Computed values

Si(111) with a monolayer of H (one on each outermost Si atom), etch step (*Si)3Si• + SF4(g) → (*Si)3SiF + SF3(g) (the dangling bond taking F from SF4), lateral cell size: 1.15 nm²
functional: HSE06-D3(BJ)//r²SCAN+rVV10 with a ωB97M-V cluster correction
remark: not checked against measurements; a structure isn't fully relaxed; its electronic state is in doubt
desorption energy of the gaseous product: 0.23 eV

a-SiO2 with Si-CH3 species at an areal density of 4.1 nm⁻², etch step (*O)3Si(CH3) + HF(g) + NH3(g) → (*O)2SiF(CH3) + *OH + NH3(g) (HF breaking the Si-O back bond, with NH3 as the proton's relay), at the silicon atom originally bound to oxygen at 1.61, 1.64 and 1.66 Å and to carbon at 1.84 Å, with the 1.66 Å bond being cleaved, 1.45 nm² slab model
functional: HSE06-D3(BJ)//r²SCAN+rVV10 with a CCSD(T) cluster correction
remark: not checked against measurements; a better way to the gas may need less; may include the release of crowding strain; one patch of a glass that a learned potential made; one site of one small amorphous model
desorption energy of the gaseous product: 0.68 eV

clean Si(001)-(2×1) apart from the reaction site, reaction H* + H* → H2(g) (recombinative desorption) at facing atoms of two dimer rows (Ge-H and Ge-H), 2.36 nm² simulation cell
functional: r²SCAN+rVV10
remark: not checked against measurements; a bare dimer is flat rather than buckled in some state; a state with two lone dangling bonds may have a lower, spin-polarized form; includes a rearrangement after desorption
desorption energy of the gaseous product: -0.45 eV

(0001)-oriented AlN whose top aluminum layer is 75% NH2-capped and 25% NH3-capped, etch step *Al + *NH2 + HCl(g) → *Al-Cl + NH3(g) (HCl turning NH2 into NH3), lateral cell size: 1.00 nm²
functional: RPBE//r²SCAN+rVV10
remark: not checked against measurements; a better way to the gas may need less; other bonds change too; the polar slab has an unscreened field
desorption energy of the gaseous product: 1.02 eV

unmodified α-Al2O3(0001) surface, etch step *OH + *OH → *O + H2O(g) (H2O forming from OH and a neighbouring OH; once the site has reacted with 2 HF), in-plane supercell area: 1.37 nm2
functional: rev-vdW-DF2//r²SCAN+rVV10
remark: not checked against measurements; a better way to the gas may need less
desorption energy of the gaseous product: 1.19 eV

Ir(111) with its terrace covered by 8.8 O per nm², etch step *IrO + *O → IrO2(g) (the Ir is an adatom, and takes O from the terrace), in-plane supercell area: 1.02 nm2
functional: RPBE//r²SCAN+rVV10
remark: not checked against measurements; a structure isn't fully relaxed; the open-shell product is less sure
desorption energy of the gaseous product: 1.86 eV

Ru(0001) with its terrace covered by 4.0 F per nm², etch step *RuF4 + *F → RuF5(g) (the Ru is an adatom, and takes F from the terrace), in-plane supercell area: 1.01 nm2
functional: r²SCAN+rVV10
remark: not checked against measurements; the open-shell product is less sure
desorption energy of the gaseous product: 4.70 eV
desorption energy of the gaseous product (from its lowest adsorbed form found): 4.79 eV

fluorinated β-Ga2O3(010) with 11.6×10¹⁴ F/cm², ligand transfer F* + SiHCl(CH3)2 → Cl* + SiHF(CH3)2, which hands Cl to a top Ga atom (originally bonded to 3 F and 2 O), in-plane supercell area: 1.37 nm2
functional: ωB97M-V//r²SCAN+rVV10
remark: not checked against measurements; includes a rearrangement after desorption; the ligand ends on another atom; the surface is metastable, as it has a lower form
desorption energy of the gaseous product: -0.12 eV